Computed values

At the PBE0+SOC level, tetragonal Ga2AgSbTe2 (#119) (keeping the AgGa2AsTe2 lattice) shows a theoretical band gap of 1.1 eV.